crystal & symmetry & system & method & remark & result \\
\hline
aqueous W-O scission with the HF/H$_3$O⁺ pair as the etchant (WO$_2$(OH)-OWO$_2$OH cluster for WO$_3$) & - & via initial addition of the incoming ligand to the metal, 1 M etchant as a preformed complex, 3 added explicit waters & r2SCAN-D4/SMD//B3LYP-D4 & this method missed its lab check; includes the metal's uptake of water; the metal may hold too few waters; forms with a further bridge, which can be much lower, were left out & ΔG of the reactant complex vs. separated reactants (25 °C) 7.1 kJ/mol; free energy of TS1 (W–F formation with H transfer) relative to the isolated reactants at 25 °C 17.6 kJ/mol; free-energy difference at 25 °C (first intermediate, with the bond intact and a non-water entering group attached to the metal, minus separated reactants) -50.1 kJ/mol; relative Gibbs energy of TS2 (hydrogen transfer, 25 °C, separated reactants as zero) -35.4 kJ/mol; Gibbs free energy of the second intermediate (bond intact, new non-water ligand on the metal) relative to the separated reactants at 25 °C -30.5 kJ/mol; free energy at 25 °C of the third activated complex (cleavage of the W-O bond) with the separated reactants taken as zero 2.8 kJ/mol \\
wurtzite Al$_{0.75}$Sc$_{0.25}$N co-doped with Ca (8.33% of cation sites) and Ti (8.33% of cation sites) & - & unstressed, disorder represented by a single Al$_{28}$Sc$_{12}$Ti$_4$Ca$_4$N$_{48}$ quasirandom cell & DFT-PBEsol & the same calculation in r2SCAN+rVV10 missed its lab check & optical dielectric constant normal to the c-axis 5.74; electronic dielectric constant along [0001] 6.09 \\
Al$_7$InN$_8$ & Cm & Mg substitutional on In, ordered alloy, chemical potentials vs. elemental references: -1.4 eV (Mg), 0 eV (In) & r2SCAN with HSE06 band edges & not checked against measurements & formation energy (charge -1, Fermi level at VBM) 2.24 eV; E$_{form}$ (E$_F$ at midgap) -0.02 eV \\
substitutional nitrogen impurity (N_O) in an amorphous oxide of In and Zn in the atomic ratio 1:3 & - & where the host O atom was bonded to In at 2.08, 2.11 and 2.35 Å and to Zn at 2.15 Å & hybrid DFT (HSE06) & a learned potential made the glass; not checked against measurements, and a related check on crystals missed; a single hole may be bound too weakly; one site in one model & effective Hubbard correlation energy U of the defect -0.78 eV \\
Cu & Fm-3m & Pd on Cu's site & DFT (r2SCAN) & - & ΔV$_{rel}$, 216-site supercell 4.3 Å^3; nearest defect atom–Cu distance 2.57 Å; Bader charge of the Pd defect atom -0.42 e \\
β-N$_4$Si$_3$ & P6$_3$/m & O interstitial defect, lowest formation energy configuration for each q & DD-r2SCAN & the supercell may bias an open shell's anisotropy; not checked against measurements & ∂E^f/∂ε$_{biax}$, (001) plane, tensile ε > 0, q = +1, E$_F$ = VBM -397 meV/%; strain derivative of the defect formation energy for uniaxial stress along [100] (tensile strain positive), charge state +1, E$_F$ at the VBM, minimum over defect orientations -176 meV/%; max ∂E$_{form}$/∂ε for [100] uniaxial stress, tension positive, maximum taken over orientations, charge state q = +1, ε$_F$ = VBM -47 meV/% \\
interstitial Cd in organosilicate glass (SiCOH) with CH$_2$ making up a quarter of the inter-silicon bridges & - & q = +1, average of the lowest-energy sites of the cells & DFT (r2SCAN) & the glass is a bond-switching model & q$_{Bader}$(Cd) 0.83 e; net spin moment 1 μ_B \\
gas-phase reaction vtms → Si(CH2)(CH3)2 + C2H4 & - & vtms: vinyltrimethylsilane, SiC5H12 & transition-state theory on CCSD(T)//PBE0-D3(BJ) with Lindemann falloff & the same calculation in ωB97M-V missed its lab check on main-group rates & common logarithm of the gas-phase rate coefficient in s⁻¹ at 300 °C, N$_2$ pressure 100 Pa -19.5 \\
detachment of acac from SiH$_3$ in SiH$_3$OC(CH$_3$)(CHC(CH$_3$)(O))* on Ni(111), with both fragments remaining adsorbed & - & acac: acetylacetonate & r2SCAN+rVV10//rev-vdW-DF2 & the same calculation in rev-vdW-DF2 missed its lab check; a lower, chelated state may have been missed; the path may rise further; it probably has a faster way to split; only an estimate, as no saddle converged & activation energy from the adsorbed reactant 0.12 eV \\
monolayer MoS$_2$ with an adsorbed Cu_2 cluster & - & unreacted on the surface & rev-vdW-DF2 & the same calculation in r2SCAN+rVV10 missed its lab check & energy of the heaped or upright form less the flat-lying form -0.06 eV \\
amorphous multicomponent oxide with In, Ga and Zn cations in a mole ratio of 10:1:1 & - & In atom (bonded to 6 O; 3.35 Å from the defect) at interstitial H (charge +1; as a hydroxyl; nearest metals In at 2.6 Å, In at 2.6 Å, Ga at 2.7 Å, In at 3.1 Å and Zn at 3.2 Å) & DFT (r2SCAN) & such values missed their lab check, which had only other elements; a learned potential made the glass & indium-115 quadrupolar coupling C_Q 163 MHz; EFG tensor asymmetry 0.63 \\
H-terminated Si(001)-(2×1) except at the reaction site & - & reaction Si3H8(g) → Si2H5* + SiH3* (dissociative adsorption) at neighbouring atoms of two dimers in one row (bare Ge and bare Ge), slab model with a 2.36 nm² lateral cell & RPBE//r2SCAN+rVV10 & not checked against measurements & adsorption energy before reaction, E(adsorbed) − E(separated) 0.14 eV; reaction energy ΔE, separated reactants → product -1.37 eV \\
NH⁻ + CH⁺ ion-pair channel of gas-phase HCNH under electron impact & - & parent molecule: iminomethyl radical & CCSD(T)//ωB97X-D3(BJ) & not checked against measurements & 0 K thermochemical threshold energy 17.18 eV \\
Cl$_4$Ta & C2/m & - & optB88-vdW//rev-vdW-DF2 & on a k-mesh that can miss the band edges & theoretical energy band gap 1.10 eV \\
amorphous In-Ga-Zn oxide (In:Ga:Zn = 2:2:1) & - & Ga atom (bonded to 4 O; 3.47 Å from the defect) at interstitial H (charge -1; as a hydroxyl; nearest metals Zn at 2.4 Å, In at 2.7 Å, In at 2.8 Å, Ga at 2.9 Å and In at 3.1 Å) & DFT (r2SCAN) & such values missed their lab check; a learned potential made the glass; metals trap two of the electrons, and in HSE06 such forms are almost never as stable as charge +1 & nuclear quadrupole coupling constant C_Q of ⁷¹Ga -13.7 MHz; EFG tensor asymmetry 0.58 \\
amorphous ternary oxide containing indium and gallium in a mole ratio of 1 to 1 & - & In atom (with a share of the trapped electrons; neighbours O at 2.11, 2.17, 2.17, 2.37 and 2.41 Å; nearest metal In at 2.70 Å; 3.04 Å from the defect) at interstitial H (charge -1; as a hydroxyl; nearest metals In at 2.6 Å, In at 2.7 Å, Ga at 2.8 Å, In at 2.8 Å and In at 3.0 Å) & LAK ΔSCF on r2SCAN geometries & not checked against measurements; a learned potential made the glass; the structure isn't a minimum in HSE06; metals trap two of the electrons, and in HSE06 such forms are almost never as stable as charge +1; includes a lasting rearrangement of the glass; without the cell's charged background, about 0.2 eV higher per unit of positive charge & In 3d core-level binding energy shift relative to the In average in the defect-free film -0.69 eV \\
AlH$_3$(N(CH$_3$)$_3$)* on Al-terminated RuAl(100) & - & - & rev-vdW-DF2 & this method missed its lab check on binding energies & harmonic ΔG$_{ads}$ at 200 °C, 10 Pa -0.69 eV; harmonic ΔG$_{ads}$ at 300 °C, 10 Pa -0.40 eV; harmonic ΔG$_{ads}$ at 400 °C, 10 Pa -0.12 eV \\
RuCp2 adsorbed on fluorinated monoclinic HfO2(-111), with 18.3 F per nm² & - & molecular adsorption, coverage 0.76 nm⁻² & rev-vdW-DF2//r2SCAN+rVV10 & not checked against measurements; the surface is metastable, as it has a lower form & adsorption energy E$_{ads}$ (negative = exothermic) -0.45 eV \\
Ru segregant at the Σ3 (112)[1$\bar{1}$0] STGB in bcc Mo & - & 0.73 nm² per solute atom & DFT (r2SCAN) & this method missed its lab check & E$_{seg}$ at the most favorable segregation site, relative to a substitutional site in bulk Mo (negative if bound) -0.43 eV \\
gaseous HfCl4(thf) & - & name: tetrachloro(tetrahydrofuran)hafnium & r2SCAN-D4//ωB97X-D3(BJ) & not checked against measurements & vertical IP 9.85 eV; adiabatic ionization potential 9.40 eV; vertical electron affinity (VEA) 0.32 eV; electron affinity E(optimized neutral) − E(optimized anion) 0.57 eV; vertical electron detachment energy of the anion 1.40 eV \\
O$_2$Zr & Pca2$_1$ & Mo substitutional on Zr & hybrid DFT (HSE06) & less sure for a partly filled d or f shell; a charge may not be stable; the carriers may be the host's own; the host's gap may be too narrow & (3-/4-) transition level above the valence band 5.29 eV; (3-/4-) transition level below the conduction band 0.24 eV \\
low-density amorphous structure of InGaZnO$_4$ at 5.24 grams per cubic centimetre & - & O atom (bonded to 1 In, 1 Ga and 1 Zn at 1.89 to 2.00 Å), defect-free, melt-quenched sample 8 & LAK on r2SCAN geometries & such values missed their lab check; a learned potential made the glass & nuclear quadrupole coupling constant C_Q of ¹⁷O 4.54 MHz \\
amorphous In-Ga-Zn oxide (In:Ga:Zn = 3:2:1) & - & Ga atom (bonded to 4 O; 2.60 Å from the defect) at an O vacancy (charge +2; the missing O was bonded to 2 In and 1 Ga; nearest metals In at 2.0 Å, In at 2.4 Å, Ga at 2.6 Å, Ga at 3.0 Å and Ga at 3.4 Å) & LAK on r2SCAN geometries & such values missed their lab check; a learned potential made the glass & nuclear quadrupole coupling constant C_Q of ⁷¹Ga 22.4 MHz \\
cubic diamond (C) & - & Sc substitutional & hybrid DFT (HSE06) & - & nearest-neighbour distance d$_{NN}$ of Sc (neighbour: C), charge +1 1.82 Å; displacement of Sc from the lattice site in charge state +1 0.47 Å; nearest-neighbour distance d$_{NN}$ of Sc (neighbour: C), charge 0 1.84 Å; displacement of Sc from the lattice site in charge state 0 0.40 Å; nearest-neighbour distance d$_{NN}$ of Sc (neighbour: C), charge -1 1.86 Å; displacement of Sc from the lattice site in charge state -1 0.10 Å \\
3C-CSi & F$\bar{4}$3m & Nb substitutional on C, 1×10²⁰ cm⁻³ defects in the +1 charge state, Nb displaced from the lattice site on relaxation, without phonon–carrier scattering & r2SCAN + T-matrix and Boltzmann transport & this method missed its lab check on dopants that give free carriers; may not be converged in the phonon mesh & κ$_{lat}$ at 300 K with the defects modeled as pure mass disorder 214 W/(m·K) \\
cubic GaP & - & Ge substitutional on P, net charge -1 e & DFT (r2SCAN) & - & Ge self-force constant (same in all directions) 13.8 eV/Å² \\
amorphous ternary oxide containing indium and zinc in a mole ratio of 1 to 2 & - & O atom (bonded to 1 In and 3 Zn; 4.00 Å from the defect) at interstitial H (charge -1; as a hydroxyl; nearest metals Zn at 2.3 Å, Zn at 2.6 Å, Zn at 2.6 Å, Zn at 2.6 Å and Zn at 2.7 Å) & DFT (r2SCAN) & not checked against measurements; a learned potential made the glass; it may ionize in a larger cell; metals trap two of the electrons, and in HSE06 such forms are almost never as stable as charge +1; without the cell's charged background, about 0.2 eV higher per unit of positive charge; with the core hole its sign may differ & initial-state O 1s core-level binding energy shift relative to the O average in the defect-free film 0.03 eV; O 1s BE shift (initial state only, same atom, defective minus pristine) -0.07 eV \\
breakdown of COH already adsorbed on Si-terminated CoSi$_2$(111) into OH* and adsorbed C & - & - & rev-vdW-DF2 & - & length of the breaking C-O bond in the transition state 1.93 Å; absolute value of the transition-state imaginary frequency, frozen slab 308 cm⁻¹; transition-state net Bader charge of the adsorbate -1.89 e; ZPE(TS) − ZPE(reactant state) -0.07 eV \\
second transition state in the aqueous cleavage of the Si-O bond of Si(OH)3-OB(OH)2 (a cluster model of borosilicate glass) by acid hydrolysis with H3O⁺ & - & 3 further explicit waters, etchant at 1 mol/L, associative path; at this point: Si-O breaks and H transfer & ωB97M-V/SMD//B3LYP-D4 & - & Wiberg bond index of the Si–O bond to the leaving group 0.30; partial charge on the central Si from IAO population analysis 1.90 e; IAO partial charge of the leaving oxygen atom -0.70 e \\
Hf(HN(CH3)2)(N(CH3)2)3(NH) adsorbed on Hf/N-terminated HfN(100) & - & - & RPBE//rev-vdW-DF2 & the same calculation in rev-vdW-DF2 missed its lab check; the program warned about an electronic state & formation energy relative to Hf(s), CH$_4$(g), NH$_3$(g) and H$_2$(g) 6.35 eV \\
polar orthorhombic (Pca21) ZrO2 with Al on 6.25% of the cation sites and W on 3.12% of the cation sites & - & stress-free, one quasi-random Zr29Al2WO64 cell, single domain, axis 1 the long one and 3 along the polarization as counted from fluorite & DFT (LDA) & not checked against measurements & piezoelectric coefficient e$_{33}$ -2.07 C/m²; piezoelectric coefficient e$_{31}$ -1.89 C/m²; piezoelectric coefficient e$_{32}$ -2.03 C/m²; piezoelectric coefficient e$_{15}$ -0.29 C/m²; piezoelectric coefficient e$_{24}$ 0.90 C/m² \\
amorphous multicomponent oxide with In, Ga and Zn cations in a mole ratio of 3:1:1 & - & In atom (bonded to 5 O; to 6 O without the defect; 3.75 Å from the defect) at an O vacancy holding two H (charge +2; as one H on metal and a hydroxyl; the missing O was bonded to 3 In and 1 Ga; nearest metals Ga at 1.7 Å, In at 2.3 Å, In at 2.6 Å, In at 2.9 Å and In at 3.3 Å) & HSE06 on r2SCAN geometries & such values missed their lab check, which had only other elements; a learned potential made the glass & indium-115 quadrupolar coupling C_Q 225 MHz \\